Calculated properties

clean (110) surface of tungsten in comparison with amorphous SiO2 bearing 4.1 OH per square nanometer, initial uptake of (cyclopentadienyl)trimethoxohafnium after the inhibitor bis(dimethylamino)dimethylsilane (100 Pa; a layer with a one-molecule gap in each cell wherever it stays), precursor pressure of 10 Pa by transition-state theory on r2SCAN+rVV10 (no better than guessing on published processes) (remark: this method missed its lab check on sticking probabilities; first steps on ideal surfaces, not a film's selectivity; one patch of a glass that a learned potential made; the slab has a lower form; this approach missed its lab check on selectivity; uptake on SiO2 is rough; uptake on W(110) may be too high) → log10 of the uptake rate on W(110) over that on SiO2 (150 °C) 2.2, log10 of the uptake rate on W(110) over that on SiO2 (250 °C) 3.6, log10 of the uptake rate on W(110) over that on SiO2 (350 °C) 4.4